Calculated properties

Sr2AuIn3 [No. 8] by DFT (r2SCAN) => calculated E_gap 0.00 eV
Mg5Pd6Sb [Cmmm] by DFT (r2SCAN) => free-carrier plasma frequency 5.44 eV, √⟨v_F²⟩ 7.14 ×10⁵ m/s, resistivity–mean free path product (ρλ) 12.5 ×10⁻¹⁶ Ω m², smallest intraband plasma frequency 5.24 eV, maximum plasma frequency 5.58 eV, ρλ product along the best axis 12.1 ×10⁻¹⁶ Ω m²
Ca3InGa [No. 63] by DFT (r2SCAN) => L* value 84, redness (a*) 1, yellowness (b*) 12, colour coordinate C* (CIELAB) 12
C6H4F2 [P21/c] by r2SCAN+rVV10 => hole eff. mass (13° from ab-plane normal) 3.6 m_e, hole effective mass mh* at 13° from [100] 8.7 m_e, hole effective mass along b 10 m_e
RuBrF3 [No. 65] by r2SCAN+rVV10 shifted to the HSE06 gap => calculated absorption edge offset above Eg 0.05 eV, direct-transition absorption onset at α = 10 × 10⁴ cm⁻¹ 3.12 eV, α_dir(589 nm) 0.00 per μm, theoretical maximum power conversion efficiency of a 0.5 μm thick solar cell from direct absorption 7.4 %
Zr2PdCu3In2 [No. 115] by DFT (r2SCAN) => ΔHf -0.41 eV/atom
half-Heusler YAuSn [No. 216] by DFT (r2SCAN) => m*_DOS (electrons) 1.4 m_e, effective density of states at the conduction band edge at 300 K 4.1e+19 per cm³, energy of the next conduction band above the lowest one 2.06 eV, mh 0.35 m_e, DOS effective mass m*_DOS (holes) 1.2 m_e, NV (300 K) 3.4e+19 per cm³
C12H16OSe2 [No. 2] by r2SCAN+rVV10 => number of electrons in occupied 2p states per C atom 2.9, band center ε_2p − E_VBM of occupied C states -5.38 eV, number of electrons in occupied 1s states per H atom 0.7, band center ε_1s − E_VBM of occupied H states -5.99 eV, number of electrons in occupied 2p states per O atom 4.3, band center ε_2p − E_VBM of occupied O states -4.37 eV
Rh4PdIn5 [No. 123] by DFT (r2SCAN) => number of electrons in occupied 5p states per In atom 2.0, occupied In 5p band center relative to the Fermi level -4.20 eV
Tl3SrCd2F9 [No. 164] by DFT (r2SCAN) => first-neighbor distance r(Cd–F) 2.17 Å, first-neighbor distance r(Sr–F) 2.37 Å, first-neighbor distance r(Tl–F) 2.83 Å
ZnInMoO4 [No. 74] by r2SCAN+U => CBM effective mass 0.32 m_e
FePt4Zn3 [No. 51] by DFT (r2SCAN) => μ_Fe 3.40 μ_B